Simulation summary

[r2SCAN+U+rVV10] trigonal MnPaCl₆ [No. 162]: calculated direct gap Eg^dir = 0.98 eV, calculated band gap with SOC = 0.81 eV